Calculated properties

NH2NH adsorbed on Ru(10-15) precovered with 0.6 cymene per nm², 1.69 nm² cell, cymene: p-cymene by rev-vdW-DF2 (remark: the search may have missed a lower arrangement of the layer) → shortest bond from adsorbate N to surface Ru 2.05 Å, longest N-H bond length within the adsorbate 1.04 Å, N-N bond length within the adsorbate 1.46 Å